Task: estimate the DFT-PBE result for BiGe2InP4 (space group #82).
Answer: volume 24.4 Å³/atom

Q: What does PBE+D3(BJ) give for SSe3Sn2 (space group #156)?
A: The volume is 23.7 Å³/atom.